- trigonal SiGe4C (No. 156), 1.5 GPa: r2SCAN density of states within about 0.2 eV of the Fermi level 0.071 states/eV per atom
- trigonal PbSn2Si (No. 156): LDA (remark: doubtful: it includes the strain energy of another functional's geometry) formation energy 0.22 eV/atom
- trigonal LuLaCN2O2 (No. 156): DD-r2SCANH calculated smallest direct gap 5.892 eV
- cubic InRu2Ti (No. 225): PBEsol+DMFT largest lasting moment of a d shell in the paramagnet 0.126 μB, largest instantaneous moment of a d shell 1.518 μB, mass enhancement of the quasiparticles 1.178